Task: estimate the HSE06 result for Ti2ZrLuP2 (space group I4mm) ((001) biaxial strain, ε = +0.75%).
Answer: volume 17 Å³ per atom